LAK on r2SCAN geometries predicts that an O atom (bonded to 1 In and 3 Zn; 2.82 Å from the defect) at interstitial H (charge +1; as a hydroxyl; nearest metals Zn at 2.4 Å, Zn at 2.4 Å, Zn at 2.4 Å, Ga at 2.4 Å and In at 2.7 Å) in amorphous InGaZnO4 with a low mass density of 5.53 g cm⁻³ (remark: such values missed their lab check; a learned potential made the glass) has an oxygen-17 quadrupolar coupling C_Q of 3.42 MHz.

r2SCAN predicts that an O atom (bonded to 3 In and 1 Zn; 3.64 Å from the defect) at interstitial H (charge +1; as a hydroxyl; nearest metals Zn at 2.5 Å, In at 2.6 Å, In at 2.7 Å, In at 3.1 Å and Ga at 3.2 Å) in a-InGaZnO (In:Ga:Zn = 5:1:6) (remark: such values missed their lab check; a learned potential made the glass; the sign means little, as η is near 1) has an oxygen-17 quadrupolar coupling C_Q of -2.35 MHz and a η (EFG) of 0.91.

HSE06 on r2SCAN geometries predicts that an O atom (bonded to 1 In and 2 Ga; to 2 Ga without the defect; 2.57 Å from the defect) at an O vacancy holding one H (charge -1; as H on metal; the missing O was bonded to 2 In and 1 Ga; nearest metals In at 1.4 Å, In at 1.8 Å, Ga at 2.3 Å, Zn at 3.4 Å and Zn at 3.4 Å) in a-InGaZnO (In:Ga:Zn = 1:3:2) (remark: such values missed their lab check; a learned potential made the glass; metals trap two of the electrons, and in HSE06 such forms are almost never as stable as charge +1) has an oxygen-17 quadrupolar coupling C_Q of 4.34 MHz.

LAK on r2SCAN geometries predicts that an O atom (bonded to 4 In; 3.75 Å from the defect) at an O vacancy (charge 0; the missing O was bonded to 1 Ga and 2 Zn; nearest metals Ga at 1.6 Å, Zn at 1.7 Å, Zn at 1.8 Å, In at 3.0 Å and Ga at 3.4 Å) in a-InGaZnO (In:Ga:Zn = 5:1:3) (remark: such values missed their lab check; a learned potential made the glass) has an oxygen-17 quadrupolar coupling C_Q of -1.46 MHz.

r2SCAN gives an O atom (bonded to 4 In; 3.94 Å from the defect) at interstitial H (charge -1; as a hydroxyl; nearest metals Zn at 2.6 Å, In at 2.7 Å, In at 2.8 Å, In at 3.0 Å and Ga at 3.2 Å) in a-InGaZnO (In:Ga:Zn = 2:2:1) (remark: such values missed their lab check; a learned potential made the glass; metals trap two of the electrons, and in HSE06 such forms are almost never as stable as charge +1; includes a lasting rearrangement of the glass) an oxygen-17 quadrupolar coupling C_Q of -3.22 MHz and a η (EFG) of 0.51.

HSE06 on r2SCAN geometries gives an O atom (bonded to 2 Ga and 1 Zn at 1.81 to 1.99 Å) in amorphous gallium zinc oxide with an atomic Ga:Zn ratio of 5:1 (defect-free quenched configuration #2) (remark: such values missed their lab check; a learned potential made the glass) an oxygen-17 quadrupolar coupling C_Q of 5.77 MHz.

r2SCAN gives an O atom (bonded to 1 In, 1 Ga and 1 Zn at 1.80 to 2.06 Å) in a-InGaZnO (In:Ga:Zn = 1:2:1) (defect-free quenched configuration #3) (remark: such values missed their lab check; a learned potential made the glass) an oxygen-17 quadrupolar coupling C_Q of 5.23 MHz and a η (EFG) of 0.14.

r2SCAN predicts that an O atom (bonded to 1 In and 3 Zn; 3.61 Å from the defect) at interstitial H (charge +1; as a hydroxyl; nearest metals Zn at 2.3 Å, Zn at 2.4 Å, Zn at 2.5 Å, Zn at 2.6 Å and In at 2.7 Å) in a-InGaZnO (In:Ga:Zn = 1:1:4) (remark: such values missed their lab check; a learned potential made the glass) has an oxygen-17 quadrupolar coupling C_Q of -1.93 MHz and a η (EFG) of 0.66.

HSE06 on r2SCAN geometries gives an O atom (bonded to 3 In and 1 Ga; 3.58 Å from the defect) at an O vacancy (charge 0; the missing O was bonded to 3 In; nearest metals In at 1.9 Å, In at 1.9 Å, In at 2.0 Å, Ga at 3.5 Å and In at 3.8 Å) in a-InGaZnO (In:Ga:Zn = 3:1:1) (remark: such values missed their lab check; a learned potential made the glass) an oxygen-17 quadrupolar coupling C_Q of 2.58 MHz.

HSE06 on r2SCAN geometries predicts that an O atom (bonded to 3 In and 1 Zn; 3.60 Å from the defect) at an O vacancy (charge 0; the missing O was bonded to 2 In and 1 Ga; nearest metals In at 1.7 Å, In at 1.9 Å, Ga at 2.3 Å, In at 3.3 Å and In at 3.7 Å) in a-InGaZnO (In:Ga:Zn = 3:1:2) (remark: such values missed their lab check; a learned potential made the glass; it may ionize in a larger cell) has an oxygen-17 quadrupolar coupling C_Q of 3.76 MHz.

LAK on r2SCAN geometries predicts that an O atom (bonded to 3 In and 1 Ga; 3.40 Å from the defect) at interstitial H (charge -1; as H on metal; nearest metals In at 1.8 Å, In at 2.1 Å, In at 2.9 Å, In at 2.9 Å and In at 3.2 Å) in amorphous In-Ga-Zn oxide (In:Ga:Zn = 10:1:1) (remark: such values missed their lab check; a learned potential made the glass; usually not the lowest form at this charge) has an oxygen-17 quadrupolar coupling C_Q of -0.70 MHz.

HSE06 on r2SCAN geometries predicts that an O atom (bonded to 3 In; 3.53 Å from the defect) at interstitial H (charge +1; as a hydroxyl; nearest metals Ga at 2.4 Å, In at 2.6 Å, In at 2.9 Å, In at 2.9 Å and In at 3.1 Å) in a-InGaZnO (In:Ga:Zn = 3:2:1) (remark: such values missed their lab check; a learned potential made the glass; includes a lasting rearrangement of the glass) has an oxygen-17 quadrupolar coupling C_Q of 5.25 MHz.